Simulation summary

HSE06-D3(BJ)//r2SCAN+rVV10 gives the etch step *AlF + HF(g) → *AlF-F + H (on 1 O), where F is shared with Al and Al (HF splitting its H-F bond) on fluorinated α-Al2O3(1-102) with 8.2 terminal F and 8.2 μ-F per nm² (at a site with one Al that starts bonded to O at 1.83, O at 1.85, O at 1.88, O at 1.94, O at 2.00 and F at 1.93 Å, 1.22 nm² cell) (remark: the surface is metastable, as it has a lower form) a theoretical E_gap (thin slab, incl. surface states, before reaction) of 7.51 eV, a vacuum-aligned HOMO level of the starting slab of -12.46 eV and a slab LUMO energy vs. vacuum before the reaction step of -4.95 eV. HSE06-D3(BJ)//r2SCAN+rVV10 gives the etch step (*O)3Si(OH) + HF(g) → (*O)2SiF(OH) + *OH (HF breaking the Si-O back bond) on α-quartz SiO2(10-10) at 7.6 vicinal silanol groups/nm² (cell area 1.31 nm²) a theoretical E_gap (thin slab, incl. surface states, before reaction) of 7.54 eV, a vacuum-aligned HOMO level of the starting slab of -9.41 eV, a slab LUMO energy vs. vacuum before the reaction step of -1.87 eV, a theoretical thin-slab bandgap (transition state, surface states included) of 7.29 eV and a theoretical HOMO–LUMO gap of the thin slab with the reaction products adsorbed, including surface states of 7.40 eV.